Crystal, Symmetry, System, Functional, Remark, Surface energy γ [J/m²]
orthorhombic Sc6ZnTe2 (201) surface, "Pnma, no. 62", -, r2SCAN+rVV10, -, 1.13
triclinic La12Ga20O47Se (01-1) surface, "P1, no. 1", -, r²SCAN, -, 1.15
TaNb5C4, C2/m, (001) surface, r²SCAN, -, 2.79
monoclinic LaTaO4, P21/c, (10-2) surface, r²SCAN, -, 1.01
tetragonal Tl24Zn7GeCl40 (112) surface, "I-4m2, no. 119", -, r²SCAN, perhaps lowered by a distortion, 0.14
tetragonal Nb5Sb4 (210) surface, "I4/m, no. 87", -, r²SCAN, perhaps lowered by a distortion, 0.95
orthorhombic Tb2Ni2Sn (010) surface, "Immm, no. 71", non-spin-polarized, r²SCAN, -, 1.27
monoclinic Cu8Mg4Ge4NTe15 (110) surface, "Cm, no. 8", -, r²SCAN, -, 0.36
PdP4F12, I-43m, (111) surface, r2SCAN+rVV10, -, 0.12
tetragonal HgInGaS4 (101) surface, "I-4, no. 82", -, r2SCAN+rVV10, -, 0.56
tetragonal Hf2CoCuSn2 (112) surface, "I-42d, no. 122", non-spin-polarized, r²SCAN, -, 1.84
cubic TiV2O4 (311) surface, "Fd-3m, no. 227", -, r2SCAN+U+rVV10, -, 1.84
PdSi15C16, Cm, (021) surface, r²SCAN, may be polar, 2.46
orthorhombic Zr5TiN6 (011) surface, "Cmcm, no. 63", -, r²SCAN, -, 2.00
cubic HoPt7 (331) surface, "Fm-3m, no. 225", -, r²SCAN, -, 1.79
monoclinic LaCO (201) surface, "C2/m, no. 12", -, r²SCAN, -, 0.63